DFT (r2SCAN) run on Ga5P6H3 (P1) finished: formation energy = -0.33 eV/atom
r²SCAN+U+rVV10 run on FeInBr3 (Pnma) finished: magnetic moment = 0.00 μB/atom
r²SCANh run on NaZnAlN₂ (P3m1, #156) finished: magnetic moment = 0.00 μB/atom
DFT (r2SCAN) run on maricite-type sodium nickel orthophosphate finished: largest atomic moment = 1.67 μB, magnetisation = 0.00 T, lead of parallel spins over the best other order = -9 meV per magnetic atom
DFT (r2SCAN) run on CuAl₂PN₄ (Pnma, #62) finished: volume = 10.2 Å³/atom
r²SCAN+U run on Sr2FeOsO6 (P4/m) finished: volume = 12.2 Å³/atom
DFT (r2SCAN) run on Rb₃YF₆ (P2₁/c, #14) finished: magnetic moment = 0.00 μB/atom
r²SCAN+rVV10 run on CsTcCl₅ (C2/m, #12) finished: formation energy = -1.43 eV/atom
DFT (r2SCAN) run on LiCdGe (P6̄m2, #187) finished: magnetic moment = 0.00 μB/atom
DFT (r2SCAN) run on NaWF4 (C2/c) finished: largest atomic moment = 0.48 μB, magnetisation = 0.00 T, lead of parallel spins over the best other order = -101 meV per magnetic atom
DFT (r2SCAN) run on KCuCoSe2 (Cccm) finished: theoretical least direct gap = 0.92 eV
DFT (r2SCAN) run on CuFe₂CrS₅ (P2₁/m, #11) finished: volume = 18.9 Å³/atom